{"formula": "KGeVCl6", "sg": "P312", "xc": "PBEsol+SOC", "largest local spin magnetic moment μ_spin [μ_B]": 1.989, "maximum absolute local orbital moment [μ_B]": 0.056}
{"formula": "HfVO4 (hafnium vanadium oxide)", "sg": "C2/m", "case": "(100) face, t_film = 18.1 Å", "xc": "DFT-HSE06", "largest local spin magnetic moment μ_spin [μ_B]": 0.793}
{"formula": "Rb2Mn3S4 (rubidium manganese sulfide)", "sg": "C2/m", "xc": "DFT-PBEsol", "remark": "not the ground state", "largest local spin magnetic moment μ_spin [μ_B]": 4.230}
{"formula": "Cs2VBr6 (cesium vanadium bromide)", "sg": "Fm-3m", "xc": "HLE16", "largest local spin magnetic moment μ_spin [μ_B]": 1.956}
{"formula": "MgMnVP2O8F2", "sg": "P-1", "xc": "DFT-PBEsol", "largest local spin magnetic moment μ_spin [μ_B]": 3.836}
{"formula": "Cu2CoSnSe4 (copper cobalt tin selenide)", "sg": "I-42m", "xc": "r2SCAN+rVV10", "largest local spin magnetic moment μ_spin [μ_B]": 2.292}
{"formula": "RbNa2NiO2 (rubidium sodium nickel oxide)", "sg": "I4/mmm", "case": "(100) face, t_film = 6.9 Å", "xc": "HISS", "largest local spin magnetic moment μ_spin [μ_B]": 0.947}
{"formula": "Ra2LaOsO6 (radium lanthanum osmium oxide)", "sg": "Fm-3m", "xc": "DFT-r2SCAN", "remark": "not the ground state", "largest local spin magnetic moment μ_spin [μ_B]": 1.622}
{"formula": "InMnI3 (indium manganese iodide)", "sg": "C2/m", "case": "(001) face, t_film = 10.6 Å", "xc": "DFT-r2SCAN", "remark": "not the ground state", "largest local spin magnetic moment μ_spin [μ_B]": 4.391}
{"formula": "BaCrS2 (barium chromium sulfide)", "sg": "P4/nmm", "xc": "SCAN+rVV10", "largest local spin magnetic moment μ_spin [μ_B]": 3.527}
{"formula": "YScMn2CSi2 (010)", "sg": "Cm", "case": "t_film = 9.2 Å", "xc": "DFT-PBEsol", "remark": "doubtful: two programs disagree under PBEsol", "largest local spin magnetic moment μ_spin [μ_B]": 2.034}
{"formula": "ScCoCuIn", "sg": "F-43m", "xc": "DFT-r2SCAN", "remark": "doubtful", "largest local spin magnetic moment μ_spin [μ_B]": 1.629}
{"formula": "MnCdAl4O8 (manganese cadmium aluminum oxide)", "sg": "F-43m", "xc": "DD-r2SCANH", "largest local spin magnetic moment μ_spin [μ_B]": 4.566}
{"formula": "CdNiF4", "sg": "Cmmm", "case": "(010) surface, 10.4 Å film", "xc": "N12-SX", "largest local spin magnetic moment μ_spin [μ_B]": 1.798}
{"formula": "NaAgN2O4", "sg": "Fdd2", "case": "neutral O vacancy (3-fold site), 32-atom cell", "xc": "DFT-PBEsol", "remark": "doubtful: two programs disagree under PBEsol", "largest local spin magnetic moment μ_spin [μ_B]": 0.651}
{"formula": "Sr2FeO3", "sg": "Immm", "xc": "HISS", "largest local spin magnetic moment μ_spin [μ_B]": 3.535, "lab value": "Sr2FeO3 (phase not stated): ordered moment 3.1 μB (for Fe)"}
{"formula": "La2ScTiO6 (lanthanum scandium titanium oxide)", "sg": "P2_1/c", "case": "(010) face, t_film = 11.3 Å", "xc": "WC", "largest local spin magnetic moment μ_spin [μ_B]": 0.701}
{"formula": "Rb4IrO4 (rubidium iridium oxide)", "sg": "I4/m", "case": "(100) face, t_film = 8.2 Å", "xc": "DFT (LDA)", "remark": "not the ground state", "largest local spin magnetic moment μ_spin [μ_B]": 1.499}
{"formula": "K2MnHgCl6 (potassium manganese mercury chloride)", "sg": "P-1", "case": "(110) face, t_film = 14.4 Å", "xc": "GAM", "remark": "not the ground state", "largest local spin magnetic moment μ_spin [μ_B]": 4.486}
{"formula": "orthorhombic CuGeO3", "xc": "DFT-PBEsol", "remark": "not the ground state", "largest local spin magnetic moment μ_spin [μ_B]": 0.000}
{"formula": "Rb2OsCl4Br2 (100)", "sg": "I4/mmm", "case": "t_film = 10.7 Å", "xc": "DFT-r2SCAN", "largest local spin magnetic moment μ_spin [μ_B]": 1.580}
{"formula": "orthorhombic BiFeO3 (100)", "case": "t_film = 5.5 Å", "xc": "r2SCAN+rVV10", "remark": "not the ground state; doubtful: the result may have an error that comes from the set-up or the analysis", "largest local spin magnetic moment μ_spin [μ_B]": 3.859}
{"formula": "InNbO3 (indium niobium oxide)", "case": "neutral vacancy on the Nb sublattice (VNb) in a sheet, periodic cell with 30 atoms", "xc": "DFT-HSE06", "remark": "doubtful: differences from other cells or methods may come from unequal k-meshes, smearings or other settings", "largest local spin magnetic moment μ_spin [μ_B]": 0.169}
{"formula": "Mg4Zn2CoNiF16", "sg": "P-1", "xc": "DFT (LDA)", "largest local spin magnetic moment μ_spin [μ_B]": 2.542}
{"formula": "SrSnO3", "sg": "R-3c", "case": "Ag substituting for Sr, 25% Ag", "xc": "PBEsol+D3(BJ)", "remark": "doubtful: the cells may differ in a second way, such as a distortion that only some of them made, so their differences needn't come from the stated change", "largest local spin magnetic moment μ_spin [μ_B]": 0.334}
{"formula": "TlCrO2Cl2", "sg": "Pmm2", "case": "two-dimensional crystal, 1 layer thick", "xc": "vdW-DF2", "largest local spin magnetic moment μ_spin [μ_B]": 2.772}
{"formula": "RbCl", "sg": "R3m", "case": "S substituting for Cl (site 2 of 2), 25% S", "xc": "CAM-B3LYP", "remark": "doubtful: differences from other cells or methods may come from unequal k-meshes, smearings or other settings", "largest local spin magnetic moment μ_spin [μ_B]": 0.600}
{"formula": "CsKOs2F12", "sg": "R-3m", "xc": "DFT-r2SCAN", "largest local spin magnetic moment μ_spin [μ_B]": 2.283, "E_mix (ref. CsOsF6 and KOsF6, both R-3m) [meV atom⁻¹]": 4.000}
{"formula": "BeLa3CrS7 (beryllium lanthanum chromium sulfide)", "sg": "P6_3", "xc": "DFT-r2SCAN", "remark": "not the ground state", "largest local spin magnetic moment μ_spin [μ_B]": 2.867}
{"formula": "K6CuSi2O8", "sg": "P-1", "xc": "DFT-PBEsol", "largest local spin magnetic moment μ_spin [μ_B]": 0.542}
{"formula": "CrSbSe", "sg": "P2_13", "xc": "mBJ", "largest local spin magnetic moment μ_spin [μ_B]": 2.932}
{"formula": "Gd2NCl3", "sg": "Pbcn", "case": "neutral Cl vacancy (8-fold site), 24-atom cell", "xc": "DFT-r2SCAN", "largest local spin magnetic moment μ_spin [μ_B]": 6.815}